Computed values

zinc-blende GaAs [F-43m], Re on Ga's site, charge 0, atom: Ga with 4 As at 2.45 to 2.48 Å, 4.0 Å from the defect | HSE06 ΔSCF on r²SCAN geometries (remark: such values missed their lab check, which had only other elements; one k-point can split like atoms by about 0.3 eV) | Ga 2p core-level shift relative to the perfect crystal -0.11 eV
amorphous gallium-zinc oxide (1:5 Ga:Zn), O atom (neighbours Ga at 1.89 Å (which has 4 O), Zn at 1.97 Å (3 O), Zn at 2.06 Å (4 O), Zn at 2.28 Å (5 O); 2.22 Å from the defect) at an O vacancy (charge +2; the missing O was bonded to 4 Zn; nearest metals Zn at 2.1 Å, Zn at 2.4 Å, Zn at 2.6 Å, Zn at 3.0 Å and Ga at 3.2 Å) | r2SCAN (remark: not checked against measurements; a learned potential made the glass; includes a lasting rearrangement of the glass; without the cell's charged background, about 0.2 eV higher per unit of positive charge; with the core hole its sign may differ) | O 1s binding energy shift in the initial-state approximation, relative to the O mean in the pristine film 0.97 eV | O 1s binding energy shift without final-state effects, relative to the same atom in the absence of the defect 0.83 eV